DFT results

We ran DFT-r2SCAN on K6TiVO7 (Pc) and found that its maximum site-projected spin moment is 0.890 μB.
We ran PBE+U on FeAg2MgF7 (Ima2, No. 46) and found that its maximum site-projected spin moment is 4.420 μB.